| Crystal | Symmetry | System | Theory | Remark | Result | measured |
|---|---|---|---|---|---|---|
| Nb2W2O11 | R-3m | 2D sheet, 1 ML | rVV10 | - | formation energy from the elements -2.5 eV per atom | - |
| Fe2Co5Ni | I4/mmm | neutral Ni on the Co site (next to 8 Co and 4 Fe), cell size N_atoms = 32 | r²SCAN | doubtful: two programs disagree under PBEsol | electronic density of states near the Fermi level (within about 0.4 eV) 0.718 states/eV per atom; spin polarisation in the vicinity of the Fermi level -64.47 % | - |
| Pb3SnSSe3 | Amm2 | - | LAK | - | computed largest energy gap near the Fermi level 0.564 eV; computed occupied-unoccupied gap 0.564 eV | - |
| FrNbOBr4 | C2 | neutral Fr vacancy, 35-atom simulation cell, with respect to the elemental phases | GGA-PBEsol | - | defect formation energy 4.2 eV | - |
| TiNb2N3 | P-6m2 | neutral Ti vacancy, cell size N_atoms = 48 | HSE | - | electronic density of states near the Fermi level (within about 0.4 eV) 0.224 states/eV per atom | - |
| SnSi3 | Pmmn | neutral Sn vacancy, in the tin-rich limit, using a cell of 32 atoms | GGA-PBEsol | - | defect formation energy 3.0 eV | - |
| Y3PSb2 | Fmmm | - | HSE | - | electronic density of states near the Fermi level (within about 0.4 eV) 0.084 states/eV per atom; Voigt–Reuss–Hill shear modulus 45.17 GPa; E_Hill 111.5 GPa; polycrystalline Poisson's ratio ν (Hill average) 0.234; vL (polycrystal) 4.870 km s⁻¹; vt (polycrystal) 2.871 km s⁻¹ | - |
| CaMgNiGe2 | I-4m2 | Zr substitutional on Ca, substituted fraction x = 1/5 | TM | - | electronic density of states near the Fermi level (within about 0.4 eV) 0.351 states/eV per atom | - |
| TiCu3 | P63/mmc | (10-10)-oriented surface, 9.2 Å thick layer | v2-sregTM | - | E_vac − EF 4.1 eV | - |
| MgZn3Ag2F10 | Cm | - | GGA-PBEsol | - | average volume per atom 13 Å^3/atom | - |
| Ag2CuPS4 | I-4 | (100)-oriented surface, 8.3 Å thick layer | PET-OMAD-S+D3(BJ) (machine-learned potential) | - | surface energy per unit area 0.8 J m-2 | - |
| BaRhIrSn2 | P4/nmm | neutral Sn-on-Rh antisite, 30-atom cell, from the pure elements | PET-OMat-S (machine-learned potential) | - | defect formation energy 1.0 eV | - |
| Nb3Rh | Fm-3m | - | HSE | - | electronic density of states near the Fermi level (within about 0.4 eV) 0.543 states/eV per atom | - |
| TiNiSi4 | C2/m | neutral Ti on the Ni site, 36-atom simulation cell, with respect to the elemental phases | DFT-LDA | doubtful: it includes the strain energy of another functional's geometry | defect formation energy 1.8 eV | - |
| Ir3Rh | P4/mmm | neutral Ir vacancy (next to 8 Ir and 4 Rh), in the iridium-rich limit, using a cell of 32 atoms | r2SCAN+SOC | - | defect formation energy 1.6 eV | - |
| Zr4S2Se5Te | P3m1 | - | HSE06+D3(BJ) | - | electronic density of states near the Fermi level (within about 0.4 eV) 0.156 states/eV per atom | - |
| Ca8N4Se | I-4m2 | - | DFT-LDA | - | computed largest energy gap near the Fermi level 0.640 eV; computed occupied-unoccupied gap 0.640 eV | - |
| Sr5Au2Ga | Fmmm | Cd substitutional on Ga, substituted fraction x = 1/4 | HISS | - | electronic density of states near the Fermi level (within about 0.4 eV) 0.591 states/eV per atom | - |
| InBiO4 | Cmmm | S substitutional on O (next to 2 Bi and 1 In), substituted fraction x = 1/16 | GGA-PBEsol | - | substitutional energy 2.7 eV | - |
| MgGa | P-6m2 | (11-20)-oriented surface, 7.9 Å thick layer | r²SCAN | - | computed E_gap 0.0 eV | - |
| CdHg3Te4 | R3m | (11-20)-oriented surface, 4.6 Å thick layer | HISS | - | IP 5.7 eV | - |
| LaAg6Al6 | C2/m | - | r²SCAN | - | lattice parameter a 10.86 angstrom; cell length b 9.174 angstrom; unit cell dimension c 5.360 angstrom | - |
| Ti3PdPt2Ge2Si | Amm2 | - | r2SCAN-L | - | formation energy from the elements -0.7 eV per atom | - |
| BaSiTe3 | P-1 | (010)-oriented surface, 7.7 Å thick layer | r²SCAN | - | conduction band minimum below the vacuum level 3.8 eV | - |
| TiCoNiCu | P4mm | - | PET-OMat-S (machine-learned potential) | without LO-TO splitting | highest phonon wavenumber at q = 0 (without LO–TO splitting) 275 cm^-1 | - |
| Sc4Pt2AgZn | R-3m | neutral Zn vacancy, 32-atom simulation cell, with respect to the elemental phases | HSE | doubtful: it includes the strain energy of another functional's geometry | defect formation energy 0.8 eV | - |
| germanium | P43212 | substitutional Se dopant (site 1 of 2), substituted fraction x = 1/48 | HSE | - | computed largest energy gap near the Fermi level 0.617 eV; computed occupied-unoccupied gap 0.000 eV | - |
| Pd3Se2 | Cmcm | (100)-oriented surface, 5.4 Å thick layer | HSE | doubtful: it includes the strain energy of another functional's geometry | surface energy per unit area 0.5 J m-2 | - |
| 1T-TiS2 | P-3m1 | Sn substituting for Ti, 1 in 9 | B1WC | - | computed largest energy gap near the Fermi level 0.686 eV; computed occupied-unoccupied gap 0.686 eV | undoped TiS2 (C6, P-3m1): optical gap 0.7 eV (298 K, Ti1+xS2, x near 0) |
| HfTiZr8In2 | C2/m | - | PET-OMat-S (machine-learned potential) | - | formation energy from the elements -0.1 eV per atom | - |
| 2H-barium nickelate | P63/mmc | Cu substitutional on Ni, substituted fraction x = 1/6 | M06-SX | - | computed occupied-unoccupied gap 1.522 eV; total spin magnetic moment of the cell 1 μB; largest on-site spin moment 0.424 μB | - |
| B2PSb | R3m | neutral Sb vacancy (site 1 of 2), cell size N_atoms = 32 | DFT-LDA | - | total spin magnetic moment of the cell 0.998 μB; largest on-site spin moment 0.245 μB | - |